DFT results

Calculations on trigonal Ni9Ir2Zn(20-21) [P-3m1, trigonal] with DFT-r2SCAN yield a surface energy γ of 2.02 J/m2.

Calculations on orthorhombic MnCo2Si3(111) [Cmmm, orthorhombic] with DFT-r2SCAN yield a surface energy γ of 1.60 J/m2.

With DFT-r2SCAN, we obtain for cubic Co3CdN(110) [Pm-3m, cubic] a surface energy γ of 1.72 J/m2.

Calculations on the (100) surface of Zn8Ga4TaSb3N16 [P-4] with DFT-r2SCAN (remark: may be polar) yield a surface energy γ of 1.88 J/m2.